DFT results

When La-substituted TiO2 in the brookite phase (2 La replacing Ti, 1 O vacancy, 16-f.u. cell) (relaxed to zero stress, lowest-energy configuration sampled, SG P1) is calculated with r²SCAN+rVV10 (remark: not checked against measurements; the brookite cell is partly reconstructed; the brookite cell's phonons weren't tested), the ⟨Ti–X⟩ bond length is 1.933 Å, the ECoN(Ti) is 5.4, the ⟨La–X⟩ bond length is 2.413 Å and the ECoN(La) is 6.4.
We ran transition-state theory on HSE06-D3(BJ)//r²SCAN+rVV10 on dichlorobis(cyclopentadienyl)hafnium adsorbed on model native oxide of Mo: a-MoO3, 4.1 OH nm⁻² (in-plane cell area 1.46 nm², pressure of the gas 10 Pa) (remark: not checked against measurements; one patch of a glass that a learned potential made) and found that its log₁₀ of the equilibrium fractional surface coverage of the undissociated molecule at 250 °C, reactions excluded is -8.1.
When tricarbonyl(1,3-cyclohexadiene)ruthenium adsorbed on a full inhibitor layer of acetic acid (bound by AcOH + OH* → C2H3O2* + H2O; 0.7 per nm²) on methylated a-SiO2 representing SiOCH, with surface densities of 2.8 nm⁻² for Si-CH3 and 1.4 nm⁻² for OH (A = 1.45 nm² per cell) is calculated with rev-vdW-DF2//r²SCAN+rVV10 (remark: not checked against measurements; one patch of a glass that a learned potential made; the slab may have a lower form), the energy change on adsorption of the intact molecule (negative if bound) is -0.50 eV.
We ran harmonic transition-state theory on optB88-vdW//rev-vdW-DF2 on the reaction Al(C2H5)3F* → Al(C2H5)3* + F* on Al/Ir-terminated IrAl(110) (remark: the same calculation in rev-vdW-DF2 missed its lab check on barriers; a bond is so stretched that an adsorbate may be little more than its pieces) and found that its log10 k_fwd (s⁻¹) at 200 °C is -2.1, its log10 k_fwd (s⁻¹) at 300 °C is 0.6, its log10 k_fwd (s⁻¹) at 400 °C is 2.6 and its log10 of the reverse rate constant in s⁻¹ at 300 °C, per site at unit coverages is 2.0.
When an isolated system of one neutral neon atom and one neutral tellurium atom (lowest electronic state found, positive when Te carries the partial positive charge) is calculated with scalar-relativistic r²SCAN, the dipole moment at R = 1.8 Å is -2.27 D, the dipole moment at R = 2 Å is -1.68 D, the dipole moment at R = 2.2 Å is -1.36 D, the dipole moment at R = 2.4 Å is -0.93 D, the dipole moment at R = 2.6 Å is -0.61 D and the dipole moment at R = 2.8 Å is -0.39 D.
When O_{i} diffusion in Ni2Si (Pnma) (along the [010] axis of most rapid transport, exposed to H2O and H2 at 1 bar each, treated as a dilute solid solution with no compound precipitation) is calculated with PBEsol + harmonic transition-state theory on rescaled r²SCAN geometries and vibrations (remark: not checked against measurements), the log10 permeability in atoms/(m·s) at 100 °C is -27.8, the log10 permeability in atoms/(m·s) at 400 °C is -6.5 and the log10 permeability in atoms/(m·s) at 800 °C is 3.5.
We ran binary-encounter-Bethe (BEB) theory on Hartree-Fock orbitals with an ωB97M-V threshold on gaseous WBr2 (name: tungsten dibromide) (remark: not checked against measurements; Hartree-Fock's electronic state may differ from DFT's) and found that its total electron impact ionisation cross-section at 70 eV is 12.9 Å², its total electron impact ionisation cross-section at 100 eV is 12.1 Å², its total electron impact ionisation cross-section at 200 eV is 9.23 Å², its total electron impact ionisation cross-section at 500 eV is 5.25 Å² and its total electron impact ionisation cross-section at 1000 eV is 3.14 Å².
When the monoanion [MoOF4(H2O)]⁻ in water solution (octahedral, spin multiplicity 2) is calculated with B3LYP-D4/C-PCM with 12 explicit outer waters, the average Mo–F bond length is 1.969 Å, the mean bond length ⟨Mo–O_oxo⟩ is 1.672 Å, the mean bond length ⟨Mo–O_w⟩ is 2.266 Å, the total number of HBs donated to the outer solvating waters is 2 and the no. of H-bonds accepted from outer H₂O is 6.
We ran RPBE//rev-vdW-DF2 on the reaction Rh(PF3)* → Rh* + PF3* on Rh(111) (remark: this method puts whole depositions too far uphill) and found that its reaction energy relative to isolated adsorbed species, without coadsorbate interactions is 0.07 eV.
When a 4-layer WSe2 slab with the stacking sequence AbA BcB AbA BcB (site order bottom to top, uppercase = anion, symmetric double-gate doping, T_el = 300 K, fixed ions) is calculated with rev-vdW-DF2 (remark: not checked against measurements), the carrier fraction in layer 3 (counted from the bottom) at 1×10¹³ cm⁻² electron doping is 0.37, the carrier fraction in layer 4 (counted from the bottom) at 1×10¹³ cm⁻² electron doping is 0.16, the carrier fraction in layer 1 (counted from the bottom) at 3×10¹³ cm⁻² electron doping is 0.24, the carrier fraction in layer 2 (counted from the bottom) at 3×10¹³ cm⁻² electron doping is 0.25, the carrier fraction in layer 3 (counted from the bottom) at 3×10¹³ cm⁻² electron doping is 0.31 and the carrier fraction in layer 4 (counted from the bottom) at 3×10¹³ cm⁻² electron doping is 0.20.
When Si–N bond cleavage by F⁻ in the silicon nitride cluster model Si(NH2)(OH)2-NHSiH3 in aqueous solution (with 3 extra explicit water molecules and 1 M etchant, via an associative route) is calculated with ωB97M-V/C-PCM//B3LYP-D4 (remark: this method missed its lab check; in ωB97M-V/SMD it lies below a neighboring minimum, so is no barrier from that side), the G(TS4) − G(separated reactants) for Si-N cleavage at 25 °C is 42.3 kJ/mol.
When vapor-phase AlH2(OH) splitting into neutral AlH2 and OH fragments is calculated with r²SCAN-D4//ωB97X-D3(BJ) (remark: not checked against measurements), the BDE(0 K) is 5.34 eV.
We ran harmonic transition-state theory on r²SCAN+rVV10//rev-vdW-DF2 on the reaction iPr-dad* → CH3CH(CH3)NCHCHNC(CH3)CH3* + H* on Ni/Si-terminated NiSi(111) (iPr-dad: 1,4-diisopropyl-1,4-diazabutadiene) (remark: the same calculation in rev-vdW-DF2 missed its lab check on barriers; the surface itself rearranges) and found that its log10 k_fwd (s⁻¹) at 200 °C is -0.7, its log10 k_fwd (s⁻¹) at 300 °C is 1.8, its log10 k_fwd (s⁻¹) at 400 °C is 3.5 and its log10 of the reverse rate constant in s⁻¹ at 300 °C, per site at unit coverages is 1.3.
When the reaction O-[C4H12NSi]* + MoO2Cl2 → O-MoOCl2(O[C4H12NSi])* at a full inhibitor layer of bis(dimethylamino)dimethylsilane (bound by SiMe2(NMe2)2 + H* → SiC4H12N* + C2H7N; 1.8 per nm²) on a-Al2O3 (7.2 OH/nm²) (A = 1.11 nm² per cell) is calculated with r²SCAN+rVV10 (remark: one patch of a glass that a learned potential made; the slab has a lower form), the smaller reactive Si-O separation at the transition state is 1.90 Å, the longer active Si-O distance in the transition state is 2.07 Å and the d(Mo–O) of the reacting pair at the TS is 1.94 Å.
When the Al(CH3)2F/Mo(110) adsorption system is calculated with optB88-vdW//rev-vdW-DF2 (remark: the same calculation in rev-vdW-DF2 missed its lab check; a pose with a barely broken bond is lower; some starts fell apart, so it may be short-lived), the adsorption energy ΔE_ads (exothermic negative) is -1.75 eV and the formation energy w.r.t. Al(s) + CH4(g) + HF(g) + H2(g) is -2.09 eV.
When the aqueous cleavage of the Si-O bond of Si(OH)3-OCH3 (a cluster model of deposited SiO2) by OH⁻ (with 3 extra explicit water molecules and 1 M etchant, via an associative route) is calculated with ωB97M-V/SMD//B3LYP-D4 (remark: this method missed its lab check), the reactant complex (RC) electronic energy relative to infinitely separated reactants is -91.9 kJ/mol, the ΔE_elec of TS1 (Si-O formation) vs. separated reactants is -41.1 kJ/mol, the electronic energy of INT (adduct) relative to infinitely separated reactants is -76.5 kJ/mol, the electronic energy of the silicon–oxygen bond cleavage transition state (TS2) referenced to the infinitely separated reactants is -46.0 kJ/mol and the E_elec(PC) rel. to isolated reactants is -87.5 kJ/mol.